First-principles data

r2SCAN+rVV10 run on Ba1 Cl3 H1 (space group P2_1/c) finished: conduction-band effective mass = 0.53 m_0